Computed values

r²SCAN+rVV10 gives a shorted capacitor of polar (Pca21) Hf0.5Zr0.5O2 (001) on Ti-ended TiN(111) and under Ta(110) (8 cation planes thick, ordered alloy, rock-salt TiN and bcc Ta strained to fit the film, abrupt single-domain model, polarization counted from cubic fluorite, polarized toward the top interface, at the interface that the polarization points away from) (remark: not checked against measurements) an interfacial Hf–Ti contact density (Hf in the film, Ti in the electrode) of 13.9 per nm², a minimum distance between Hf in the film and Ti in the electrode of 2.95 Å and a mean contact distance between the film's hafnium and the electrode's titanium atoms of 3.47 Å.